Calculated properties

Within DD-PBE0 on HSE06 geometries, a complex of the Ga vacancy and Mn replacing Ga in hexagonal gallium(III) nitride (charge 0, spin 5/2, about Cs symmetry, nucleus: Ga with 4 N at 1.95 Å, 3.19 Å from the atom with the most spin, mean of 2 alike) (remark: may be spin-contaminated) is found to have a ⁶⁹Ga quadrupolar coupling constant CQ of -2.08 MHz and a Voronoi atomic spin population ρ of 0.008 electrons.